Task: estimate the BLYP+U result for Cd5SSe4 (#160).
Answer: mean atomic volume 30.9 Å³ per atom

Task: estimate the HSE06 hybrid DFT result for Hf3ZrCN3 (#221) (-0.8% biaxial strain parallel to (110)).
Answer: mean atomic volume 11.7 Å³ per atom